We ran MS2 on PtPdSi2 [P2_1/m] (+2.25% shear strain between [010] and [001]) and found that its theoretical VBM–CBM gap is 0.00 eV. We ran PBE0 on Mg2Sn3O8 [P6_3mc] and found that its theoretical VBM–CBM gap is 4.31 eV. We ran GFN1-xTB (tight binding) on ordered W0.25Mo0.75S2 [P-6m2] and found that its theoretical VBM–CBM gap is 1.02 eV. We ran GGA-PBEsol on B2 YMg [Pm-3m] and found that its theoretical VBM–CBM gap is 0.00 eV.